{"formula": "stannite-type Cu2CdGeTe4(110)/tetragonal PZT 50/50 (100) [perovskite (110)] stack", "xc": "r2SCAN+rVV10 with HSE06 band edges", "hole barrier from Cu2CdGeTe4 into Pb2ZrTiO6 [eV]": 2.18, "electron barrier from Pb2ZrTiO6 into Cu2CdGeTe4 [eV]": -0.48}